DFT results

compound, symmetry, case, method, remark, result
W3Mo3B2P2, No. 38, -1% isotropic strain within the (001) plane, SCAN, -, density of states within about 0.2 eV of the Fermi level 0.498 states/eV per atom
BaSrPb2O6, P4/mmm, -, GGA-PBEsol, doubtful, density of states within about 0.2 eV of the Fermi level 0.112 states/eV per atom
BaAu5, No. 191, -, GGA-PBEsol, -, density of states within about 0.2 eV of the Fermi level 0.463 states/eV per atom
PbSiGe2, No. 115, -, GGA-PBEsol, -, density of states within about 0.2 eV of the Fermi level 0.098 states/eV per atom
PbCuSe2, No. 123, -, PW91, -, density of states within about 0.2 eV of the Fermi level 0.599 states/eV per atom; mean Fermi velocity 5.121 10⁵ m/s
MoReS3Se, No. 156, "-1.5% biaxial strain in (0001), no Poisson relaxation", optB88-vdW, -, density of states within about 0.2 eV of the Fermi level 0.348 states/eV per atom
CaGa, No. 63, in the CaSi lattice, rSCAN, -, density of states within about 0.2 eV of the Fermi level 0.642 states/eV per atom
BaAl2PbO6, No. 123, -, MS2, -, density of states within about 0.2 eV of the Fermi level 0.485 states/eV per atom